Calculated properties

crystal, space group, method, calculated min. direct gap (incl. SOC) [eV]
InHfTaO6, "P-31c, No. 163", r²SCAN, 3.75